- In2AlCo4Ge [Pmmm, orthorhombic], +4.5% equibiaxial strain in (001), other strain components zero: r2SCAN+rVV10 density of states within about 0.2 eV of the Fermi level 0.524 states/eV per atom, spin polarisation near the Fermi level -22.67 %, largest spin moment on one atom 1.101 μB, energy relative to the unstrained cell 53.00 meV/atom, mean in-plane stress, positive in tension 12.44 GPa
- ReTe2 [P-6m2, hexagonal]: LDA (VWN) density of states within about 0.2 eV of the Fermi level 0.798 states/eV per atom
- MnP-type NiSi, +1% [100] uniaxial strain: HSE06 density of states within about 0.2 eV of the Fermi level 0.214 states/eV per atom, energy relative to the unstrained cell 0.643 meV/atom, uniaxial stress, positive in tension 1.204 GPa
- AlZnSc2 [P4/mmm, tetragonal], +3% equibiaxial strain in (110), other strain components zero: AM05 density of states within about 0.2 eV of the Fermi level 0.688 states/eV per atom, mean Fermi velocity 3.404 10⁵ m/s
- Tl4AsBi3 [P-43m, cubic]: r2SCAN+D3(BJ) density of states within about 0.2 eV of the Fermi level 0.204 states/eV per atom
- Cu2Rh [P-3m1, trigonal]: BEEF-vdW density of states within about 0.2 eV of the Fermi level 0.895 states/eV per atom, mean Fermi velocity 3.524 10⁵ m/s, Drude plasma energy (mean over directions) 6.475 eV, Drude plasma energy (in the basal plane) 6.742 eV, Drude plasma energy (along c) 5.905 eV, resistivity times mean free path, ρλ (mean over directions) 7.194 10⁻¹⁶ Ω m²
- TiSeTe [P63mc]: LDA density of states within about 0.2 eV of the Fermi level 0.455 states/eV per atom
- V3W2 [Fmmm, orthorhombic], keeping the Ta2V3 lattice: LDA density of states within about 0.2 eV of the Fermi level 1.105 states/eV per atom
- NbTa3 [P42/mmc], on the lattice of NbW3: HSE06 density of states within about 0.2 eV of the Fermi level 0.626 states/eV per atom
- SrMgAg2Ga2 [P-3m1]: PBEsol density of states within about 0.2 eV of the Fermi level 0.411 states/eV per atom, Drude plasma energy (mean over directions) 5.290 eV, Drude plasma energy (in the basal plane) 6.148 eV, Drude plasma energy (along c) 2.893 eV, resistivity times mean free path, ρλ (mean over directions) 13.87 10⁻¹⁶ Ω m², resistivity times mean free path, ρλ (in the basal plane) 10.77 10⁻¹⁶ Ω m²
- Cu3Ag2 [C2/m, monoclinic], keeping the Pd2Cu3 lattice: r2SCAN density of states within about 0.2 eV of the Fermi level 0.265 states/eV per atom, Drude plasma energy (mean over directions) 9.189 eV, resistivity times mean free path, ρλ (mean over directions) 7.448 10⁻¹⁶ Ω m²
- Sn2GeSi [R3m]: WC density of states within about 0.2 eV of the Fermi level 0.107 states/eV per atom
- NiPdO2 [R-3m, rhombohedral]: PBEsol+SOC density of states within about 0.2 eV of the Fermi level 0.636 states/eV per atom
- Zn3LaCd2 [P6/mmm, hexagonal]: r2SCAN density of states within about 0.2 eV of the Fermi level 0.377 states/eV per atom, Drude plasma energy (mean over directions) 4.169 eV, Drude plasma energy (in the basal plane) 3.822 eV, Drude plasma energy (along c) 4.789 eV, resistivity times mean free path, ρλ (mean over directions) 18.66 10⁻¹⁶ Ω m², resistivity times mean free path, ρλ (in the basal plane) 21.05 10⁻¹⁶ Ω m²
- Cu3La4Ge [Pmm2, orthorhombic]: MS-B86bl density of states within about 0.2 eV of the Fermi level 1.041 states/eV per atom
- PtScLaSi2 [I-4m2, tetragonal]: PBEsol density of states within about 0.2 eV of the Fermi level 0.318 states/eV per atom, shear modulus (Hill average) 59.84 GPa, Young's modulus (Hill average) 153.6 GPa, elastic constant C11 188.0 GPa, elastic constant C12 88.26 GPa, elastic constant C13 80.17 GPa
- NbZnF6 [P312, trigonal]: LDA (remark: doubtful: a missing or small moment may come from starting with too little spin, or none) density of states within about 0.2 eV of the Fermi level 1.312 states/eV per atom
- Pt3Y2Ca [P4/mmm, tetragonal]: HSE06 density of states within about 0.2 eV of the Fermi level 0.434 states/eV per atom
- Ga2Al [P4/mmm]: PBEsol (remark: doubtful) density of states within about 0.2 eV of the Fermi level 0.412 states/eV per atom
- CoRuSc2 [P4/mmm, tetragonal]: AM05 density of states within about 0.2 eV of the Fermi level 0.644 states/eV per atom, mean Fermi velocity 3.923 10⁵ m/s
- SiSbTe3 [P21/m]: SCAN (remark: doubtful) density of states within about 0.2 eV of the Fermi level 0.443 states/eV per atom
- Cu2Al [I4/mmm], on the lattice of Au2Al: optB88-vdW density of states within about 0.2 eV of the Fermi level 0.334 states/eV per atom, mean Fermi velocity 9.524 10⁵ m/s
- Ge2Si7C [R3m, rhombohedral]: optB86b-vdW density of states within about 0.2 eV of the Fermi level 0.075 states/eV per atom
- Ca2Cu2In [Immm]: HSE06 density of states within about 0.2 eV of the Fermi level 0.318 states/eV per atom
- Mo3TiN4 [P-3m1, trigonal]: N12 (remark: doubtful: the average over energy may be far from the value at the Fermi level itself, and can even change the other way) density of states within about 0.2 eV of the Fermi level 0.427 states/eV per atom
- NiMgP [P-6m2, hexagonal]: HSE06 density of states within about 0.2 eV of the Fermi level 0.310 states/eV per atom, mean Fermi velocity 8.855 10⁵ m/s
- MoNb2 [Cmcm, orthorhombic]: HSEsol+SOC density of states within about 0.2 eV of the Fermi level 0.638 states/eV per atom
- Al3PdTi2 [R-3m, rhombohedral]: PBEsol density of states within about 0.2 eV of the Fermi level 1.022 states/eV per atom, spin polarisation near the Fermi level -2.40 %, shear modulus (Hill average) 85.94 GPa, Young's modulus (Hill average) 209.3 GPa, elastic constant C11 220.9 GPa, elastic constant C12 43.03 GPa
- W3Nb [P4/mmm, tetragonal]: r2SCAN density of states within about 0.2 eV of the Fermi level 0.361 states/eV per atom, mean Fermi velocity 8.056 10⁵ m/s
- Fe3Co2 [C2/m, monoclinic], (001) in-plane biaxial strain of -1.2%: PBEsol density of states within about 0.2 eV of the Fermi level 0.828 states/eV per atom, spin polarisation near the Fermi level -50.27 %, largest spin moment on one atom 2.561 μB, energy relative to the unstrained cell 4.617 meV/atom, mean in-plane stress, positive in tension -5.702 GPa
- In2Cu3Ni [P-3m1, trigonal], (10-10) in-plane biaxial strain of +1.2%: HSE06 density of states within about 0.2 eV of the Fermi level 0.257 states/eV per atom, energy relative to the unstrained cell 1.321 meV/atom, mean in-plane stress, positive in tension 1.087 GPa
- InZn2Hf3 [P4/mmm, tetragonal], +0.5% [001] uniaxial strain: PBEsol density of states within about 0.2 eV of the Fermi level 0.731 states/eV per atom, energy relative to the unstrained cell 0.072 meV/atom, uniaxial stress, positive in tension 0.524 GPa